Simulation summary

| formula | space group | case | measured | theory | result |
|---|---|---|---|---|---|
| ordered Ge0.75Si0.25 | P-3m1, trigonal | under uniaxial strain of -0.8% in the [0001] direction | - | Tersoff (force field) | lowest optical phonon at the zone centre (negative if imaginary) 77.54 cm⁻¹ |
| BN | F-43m | +1.2% uniaxial strain along [110] | unstrained BN (zincblende, F-43m): electronic permittivity = 4.5 | PBE | lowest optical phonon at the zone centre (negative if imaginary) 994.8 cm⁻¹; mean electronic relative permittivity 4.626 |